DFT results

According to SevenNet-0 (machine-learned potential), YAl₄N₅ (space group I4/m, #87) has a volume of 9.9 Å3/atom.